The recoil ejection of Ge from the surface of adsorbate-free Si<sub>0.5</sub>Ge<sub>0.5</sub>(100) with p(2×2) dimer buckling (outward normal impulse on the germanium atom, bound to the surface via 3 silicon neighbors and recessed 0.05 Å from the highest atom, recoil energy 8.459 eV, one trajectory in a 1.22 nm² cell at 0 K) was studied in r2SCAN molecular dynamics, where its germanium height increase Δh at 115.92 fs equals 3.52 Å, its germanium height increase Δh at 147.72 fs equals 4.06 Å and its germanium height increase Δh at 179.51 fs equals 4.53 Å.